crystal	space group	theory	remark	result
vanadium(IV) telluride	C2/m	r2SCAN+rVV10	the magnetic order is undecided	largest atomic moment 1.55 μB; magnetisation 0.20 T; size of the spin polarisation at Fermi level 57 %; lead of parallel spins over the best other order 2 meV per magnetic atom
HgMnS2	C2/m	r2SCAN meta-GGA	-	energy of formation -0.6 eV per atom